Calculated properties

crystal & functional & remark & minimum adatom–Ti distance in the ground-state adsorption geometry [Å] & Δz from the clean surface's topmost atom, at the most stable binding site [Å] & absolute value of the Hirshfeld-projected spin moment on the adatom, most stable site [Bohr magnetons] \\
\hline
Al adatom on Ti(0001) & DFT-PBEsol & the program warned about an electronic state & 2.59 & 1.96 & 0.01 \\